DFT results

Compound  Case  Theory  Remark  Result
amorphous In-Ga-Zn oxide (In:Ga:Zn = 4:1:1)  O atom (bonded to 3 In, 1 Ga and 1 Zn at 1.97 to 2.60 Å), defect-free, quenched sample 5  r²SCAN with semicore states  such values missed their lab check; a learned potential made the glass  ¹⁷O quadrupolar coupling constant C_Q 1.84 MHz
ZB GaAs  defect pair of the hydrogen interstitial and substitutional nitrogen on the arsenic site (H_i–N_As), charge 0, spin 1/2, about C3v symmetry, nucleus: Ga with 4 As at 2.44 to 2.45 Å, 3.9 Å from the atom with the most spin, mean of 3 alike  HSE06  the isotropic part lacks core polarization  ⁶⁹Ga principal hyperfine coupling constant (smallest in magnitude) 118 MHz; intermediate-magnitude principal value of the ⁶⁹Ga hyperfine tensor 120 MHz; gallium-69 hyperfine parameter along the principal axis of strongest coupling 136 MHz
gas-phase abstraction Ru(CH2CHCH2)2(cod) + OH → Ru(cyclo[CH2CH2CHCHCH2CHCHCH])(CH2CHCH2)2 + H2O  cod: 1,5-cyclooctadiene  transition-state theory with Eckart tunneling on PBE0-D3(BJ)//ωB97X-D3(BJ)  not checked against measurements; overstated, as the saddle lies below the reactants  log10 k at 100 °C (high-pressure limit, k in cm³ molecule⁻¹ s⁻¹) -10.2; log10 k at 200 °C (high-pressure limit, k in cm³ molecule⁻¹ s⁻¹) -10.7; log10 k at 300 °C (high-pressure limit, k in cm³ molecule⁻¹ s⁻¹) -11.0; log10 k at 400 °C (high-pressure limit, k in cm³ molecule⁻¹ s⁻¹) -11.2
MeOH adsorbed on bare Ge(111), with adatoms and rest atoms (2×2)  coverage 0.60 per nm², intact  r²SCAN+rVV10  -  surface deformation energy 0.04 eV; deformation energy of the adsorbate 0.01 eV; interaction energy between the distorted adsorbate and distorted surface -0.46 eV; nonlocal dispersion contribution to the adsorption energy -0.14 eV; ΔZPE of adsorption 0.03 eV; highest harmonic ν̃ of the adsorbate 3557 cm^-1
gas-phase dissociative ionization e⁻ + Co(CO)2(NO)(PMe3) → Co(CO)2(NO) + PMe3⁺ + 2 e⁻  -  PBE0-D3(BJ)//ωB97X-D3(BJ)  not checked against measurements  reaction threshold energy from thermochemistry at 0 K 9.38 eV
decomposition of chemisorbed or physisorbed AlH3 to surface-bound AlH2 and H on Al/Ru-terminated RuAl(110)  -  RPBE//rev-vdW-DF2  this method puts whole depositions too far uphill  reaction energy E_rxn, non-interacting separate adsorbates 0.07 eV
low quartz (SiO2)  defect pair of substitutional zirconium on the silicon site and substitutional germanium on the silicon site (ZrSi–GeSi), spin-polarized, total moment 0 μB at charge state 0 and 1 μB at charge state -1  DD-r²SCAN  the same atoms are lower as another defect; the pair isn't bound at some charges; such values missed their lab check  Franck–Condon shift d_FC in charge state 0, from the geometry of charge state -1 3.44 eV
clean AlN(000-1) surface with aluminum adatoms in a (2×2) arrangement  reaction GaCl3(g) → GaCl2* + Cl* (dissociative adsorption; GaCl2 goes to the N rest atom and Cl to the Al adatom) at an adatom and the nearest rest atom (bare Al and bare N), periodic surface cell, 1.00 nm²  r²SCAN+rVV10  other bonds change too  ΔZPE of reaction (separated reactants → product) 0.00 eV
monoclinic ZrO2  substitutional gold on the zirconium site (AuZr), spin-polarized, total moment 0 μB at charge state +1 and 1 μB at charge state 0  HISS  one charge is never the lowest (negative U); such values missed their lab check  vertical transition energy for radiative electron capture, initial charge state +1 1.08 eV
H-passivated Si(100)-2×1 surface made up of H–Si–Si–H dimers  band of the rock of CH3 bonded to O (mixed with the O-C stretch of CH3 bonded to O; 2 modes per cell) at the reacting site after the step Si-H* + Hf(MeCp)2Me(OMe) → Si-Hf(MeCp)2(OMe)* + CH4, supercell cross-section 1.2 nm²  r²SCAN+rVV10  the product may have lower forms  intensity-weighted mean harmonic frequency 1180 cm^-1; harmonic vibrational frequency upon H-to-D isotopic substitution 912 cm^-1
net deposition reaction 5MoI4(g) + 8SiH3CH3(g) = Mo5Si3(s) + 5SiI4(g) + 8H2(g) + 8CH4(g)  -  ωB97M(2) with measured sublimation enthalpies and rev-vdW-DF2's formation energy of the solid  the same calculation in ωB97M-V missed its lab check  298 K reaction enthalpy -16.27 eV
C2H5(ads) → CH3CH(ads) + H(ads) on Al3Ti(110) (Al termination, C precoverage 10.7 nm⁻²)  cell cross-section 1.4 nm^2  harmonic transition-state theory on RPBE//rev-vdW-DF2  the surface itself rearranges; the layer rearranges into a lower form than its reference; the layer has a lower arrangement that the search missed; the barrier may be too high, as the path starts above the reactants' lowest state; counts from the reactant's rearranged layer; the top may be too high, as its layer is in a higher form than the reactant's; may include a further rebuilding of the surface  log10(k_1/s⁻¹), forward step, T = 200 °C -9.9; log10(k_1/s⁻¹), forward step, T = 300 °C -6.0; log10(k_1/s⁻¹), forward step, T = 400 °C -3.3
sulfur segregated at the Ru(0001)∥Si-terminated 3C-SiC(111) coincidence interface  substitutional at the most loosely packed Ru site, 0.76 nm² per solute, 4:3 supercell matching, rotation 30°, in-plane strain in SiC of 1.4% and 1.4%  r2SCAN  not checked against measurements; an idealized interface, with no sites tried inside the SiC  segregation energy from substitutional solution in bulk ruthenium (negative when the solute is bound) -1.30 eV
Br-adsorbed ZrN(100) (θ = 4.8 Br/nm², initially adsorbate-free surface)  0.84 nm^2 surface supercell  r²SCAN+rVV10  -  E_vac − E_F 5.50 eV; change in work function from the unmodified surface 3.21 eV
reaction CO2* → CO* + O* on Ni-terminated δ-Ni2Si(100) (axes b < a < c) precovered with 5.7 CO per nm²  cell cross-section 1.05 nm^2  RPBE//rev-vdW-DF2  the layer rearranges into a higher form than its reference, and a lower one may exist  reverse barrier referenced to the products adsorbed separately 1.37 eV; transition-state energy referenced to the vapor-phase reactant 1.22 eV
CuCl(110)  ligand transfer Cl* + SiI(CH3)3 → I* + SiCl(CH3)3, which hands I to a top Cu atom (originally bonded to 3 Cl), 1.60 nm² cell  RPBE//r²SCAN+rVV10  not checked against measurements; the whole slab distorted, so it may not be the real surface  reactant adsorption energy before reaction (negative means binding) 0.30 eV; ΔE_r from isolated reactants to desorbed products -0.21 eV; energy change from the separated reactants to the products as adsorbed, desorption not included 0.41 eV; E_des of the gaseous product -0.62 eV; reaction energy ΔE = E(separated products) − E(separated reactants), lowest-energy surface structure found -0.59 eV
zinc-blende Ge0.5Si0.5  substitutional iron on the silicon site (FeSi), ordered model, q = -2, spin moment 4 μ_B, without phonon-carrier scattering, n_def = 1×10²⁰ cm⁻³  PBEsol (partly with r²SCAN force constants) + T-matrix and Boltzmann transport  the same calculation in r2SCAN missed its lab check on dopants that give free carriers; leaves out scattering by the defect's spin or reorientation; the real, disordered material conducts heat much less well; sensitive to a small gap between the defect's levels  lattice thermal conductivity κ_L at 300 K for a boundary mean free path of 20 nm 6.81 W/m-K; lattice thermal conductivity κ_L at 300 K for a boundary mean free path of 100 nm 13.0 W/m-K; lattice thermal conductivity κ_L at 300 K for a boundary mean free path of 1000 nm 21.8 W/m-K
a shorted capacitor of polar (Pca21) Hf0.5Zr0.5O2 (111) between Rh(111) electrodes  10 cation planes thick, ordered alloy, fcc Rh strained to fit the film, abrupt single-domain model, polarization counted from cubic fluorite  LDA on r²SCAN+rVV10 geometries  the same calculation in r2SCAN+rVV10 missed its lab check; includes any change in the interface's bonding  ΔΦ_B for electrons (P away from electrode − P toward electrode) -0.09 eV
c-BN  substitutional vanadium on the boron site, charge +1, spin 1/2, about D2d symmetry, nucleus: V with 4 N at 1.79 Å, part of the defect and with the most spin  PBEsol on HSE06 geometries  transition-metal guests' couplings missed their lab check; not a gapped ground state in this method; the orbital term is left out, and may be large  axial anisotropy (A_∥ − A_iso)/2 of the ⁵¹V hyperfine tensor -63.8 MHz
amorphous In-Ga-Zn-O (In:Ga:Zn = 1:1:2)  O atom (bonded to 1 Ga and 3 Zn; 3.33 Å from the defect) at an O vacancy (charge 0; the missing O was bonded to 2 Ga and 1 Zn; nearest metals Ga at 1.5 Å, Ga at 1.7 Å, Zn at 2.0 Å, Zn at 3.5 Å and Ga at 3.6 Å)  r2SCAN  not checked against measurements; a learned potential made the glass; with the core hole its sign may differ  O 1s XPS binding energy shift (initial-state approximation) referenced to the mean of all O sites in the defect-free film 0.19 eV; initial-state ΔBE(O 1s) vs. the same atom without the defect -0.10 eV
N on Si's site near the interface of pseudomorphic Si0.75Ge0.25 on Si(001)  7.2 angstroms inside the silicon from interface 1  HISS  one site in one model; the same calculation in HSE06 missed its lab check  ε(+1/0) − E_VBM, Si0.75Ge0.25 0.22 eV; ε(0/-1) − E_VBM, Si0.75Ge0.25 0.92 eV
3C-SiC  substitutional ruthenium on the silicon site (RuSi), spin-polarized, total moment 1 μB at charge state +1 and 0 μB at charge state 0  HISS + one-dimensional multiphonon theory with HSE06 coupling  from an extrapolated curve; other routes probably dominate; such values missed their lab check badly, and real capture can be far faster  direct NMP hole capture cross section, 300 K, charge state 0 4.6e-24 cm²
glassy MgSiO3  one H2O molecule, at one cell's bottleneck, in a ring of 1 Mg, 5 Si and 6 O atoms, centred 1.23 Å from the nearest atom of the undisturbed glass, closest contact H to O 1.51 Å  rev-vdW-DF2 on r²SCAN+rVV10 geometries  not checked against measurements; a learned potential made the glass; bonds of the glass change; for the intact gas, which may also react with the glass; one of the path's saddles is unconfirmed, so the barrier may be too low; a lower path may be missing  activation energy for permeation, from the gas phase to the top of the easiest path through the glass 0.90 eV; migration barrier from the lowest-energy site to the highest saddle point on the most favorable path through the glass 2.08 eV
m-HfO2  defect pair of the hydrogen interstitial and substitutional sulfur on the oxygen site (H_i–S_O), O site in a shell of 3 Hf, mean radius 2.08 Å, charge states +1 and 0 with net moments of 0 μB and 1 μB respectively  HSE06  one charge is never the lowest (negative U); such energies were too low in their lab check  vertical excitation energy from the defect level to the CBM, initial charge state 0 1.32 eV